Computed values

With DFT (r2SCAN), we obtain for RuAl₂ (Fddd) a density ρ of 6.24 g/cm³, a formation energy with respect to competing phases of -82 meV atom⁻¹ and a cohesive energy per atom of 5.26 eV atom⁻¹. Experiment gives it a density of 6.206 g/cm³ (X-ray).
With DFT (r2SCAN), we obtain for DyPdIn (P6̄2m) (remark: 4f moments left out) a total magnetic moment per atom of 0.0 μB per atom.
With DFT (r2SCAN), we obtain for Mn₂Pd₃ (Cmmm) a bulk elastic modulus of 147 GPa.
With r2SCAN+U, we obtain for CaTi₃O₇ (Pnma) a G of 41 GPa and a Young modulus of 94 GPa.
With r2SCAN+DMFT at 600 K with a fixed double counting, we obtain for Rh₃B (Pnma) a proportion of states on the magnetic ions at the poorer edge of the DMFT band gap, defined as 0 if the gap is absent or set by a broad band of 0.00 %.
With r2SCAN+rVV10, we obtain for the Ba₂Pd(AsO₄)₂(001) surface (C2/m) a valence band maximum below the vacuum level of 5.5 eV.
Calculations on V₂GaN (P6₃/mmc) (spin-paired calculation) with DFT (r2SCAN) yield a density ρ of 6.69 g/cm³, a cohesive energy per atom of 5.10 eV atom⁻¹ and a total DOS at the Fermi energy of 0.756 per eV per atom.
With PBEsol+DMFT at 600 K with a fixed double counting, paramagnetic, we obtain for TiCuSn (P6₃mc) a DMFT bandgap E_g in the PM phase of 0.0 eV, a m*/m_DFT from DMFT of 1.28, a γ_DMFT per f.u. of 5.8 mJ/(mol K²), a highest DMFT-calculated instantaneous local moment along the quantization axis of 1.72 μ_B and a largest long-lived local moment of the paramagnet along a single axis from dynamical mean-field theory of 0.27 μ_B.